{"compound": "Pd13Tl9", "space_group": "P-3m1", "system": "r2SCAN structure", "method": "PBEsol + Boltzmann transport with a constant mean free path", "remark": "the same calculation in r2SCAN missed its lab check; a component's sign depends on the scattering that is assumed", "low-field Hall coefficient R0 for H ∥ a at T = 295 K [×10⁻¹⁰ m³/C]": -2.35, "ordinary Hall resistivity per unit field ρH/B at 295 K for weak B along c (negative for electron-like conduction) [×10⁻¹⁰ m³/C]": 1.92, "ordinary RH at 295 K (low-field limit, directional average, negative if electron-like) [×10⁻¹⁰ m³/C]": -0.925}